Computed values

Formula, Space group, System, Functional, Electron work function [eV]
SrLaZn₂Si₂, "P-3m1, trigonal", "(0001) facet, top layer Sr, then ZnSi", r2SCAN, 3.18